First-principles data

gas-phase reaction between Ta(N(CH3)2)5 and Si2H6 that forms TaH(N(CH3)2)4 and CH3N(CH3)SiH2SiH3 by PBE0-D3(BJ)//ωB97X-D3(BJ) (remark: not checked against measurements) → activation enthalpy at 298 K (from separated reactants, singlet path) 28.8 kJ/mol
gas-phase ligand-exchange reaction MoH(O)2F + SiH4 → MoH2(O)2 + SiH3F by PBE0-D3(BJ)//ωB97X-D3(BJ) (remark: not checked against measurements) → activation enthalpy at 298 K (from separated reactants, singlet path) 56.9 kJ/mol